We ran rigid-ion Morse (force field) on an anticotunnite lithia(0 1 0) slab (4.6 Å thin film) and found that its surface energy per unit area is 1.01 J/m^2. When an O dopant on a F site (site 1 of 3) in Cs₃YF₆ (space group P1̄) (site fraction 1/18) is calculated with HSE06, the theoretical E_gap (HOMO-LUMO) is 3.608 eV, the total spin magnetic moment of the cell is 1 μ_B and the maximum spin magnetic moment on a single atom is 0.899 μ_B. When ScIr₂In (space group Fm3̄m) is calculated with r2SCAN, the a-axis lattice constant is 6.416 angstrom. We ran HSE06 on the (010) surface of GaAl2N3 (space group Cc) (9.4 Å film) and found that its EA is 2.83 eV.